DFT results

According to PBEsol on r2SCAN+rVV10 geometries, rock-salt MgO with 8 Cd for Mg in 16 formula units (one quasi-random cell, stress-free, space group P1, pseudocubic axes a ≤ b ≤ c) (remark: this method missed its lab check) has an optical permittivity along a of 4.81, an optical permittivity along b of 4.81 and an optical permittivity along c of 4.81.